Ru2Ni in P-3m1, Ag substituting for Ni, 11.1% Ag / PBE / DOS within ~0.4 eV of E_F 1.280 states/eV per atom
Ge4Si3C in R3m, neutral vacancy on the Ge sublattice (site 4 of 4), supercell of 32 atoms / GFN1-xTB (tight binding) / DOS within ~0.4 eV of E_F 0.243 states/eV per atom
CoNi3 in Cmmm, neutral Ni-on-Co antisite, supercell of 32 atoms / PBEsol / DOS within ~0.4 eV of E_F 1.347 states/eV per atom / spin polarization P close to the Fermi level -69.48 % / net spin magnetisation per cell 27.64 μB / highest spin moment of any atom 1.692 μB
TiNb2TaSi4 in Pmm2 / optB88-vdW / DOS within ~0.4 eV of E_F 0.509 states/eV per atom
GaAlNAs in P3m1, Mg substituting for Ga (3-fold site), 12.5% Mg / LDA / DOS within ~0.4 eV of E_F 0.090 states/eV per atom
ordered Hf0.25Zr0.75N in Pm-3m / PBEsol / DOS within ~0.4 eV of E_F 0.318 states/eV per atom / ω_max(Γ) of the simulation cell 509.1 cm⁻¹ / energy relative to the composition-weighted average of HfN and ZrN in their Fm-3m forms 0.397 meV/atom
MgCu4Sn in F-43m, neutral vacancy on the Sn sublattice, supercell of 24 atoms / revTPSS / DOS within ~0.4 eV of E_F 0.336 states/eV per atom
MgZrNi2In in Cmmm / PBE / DOS within ~0.4 eV of E_F 0.601 states/eV per atom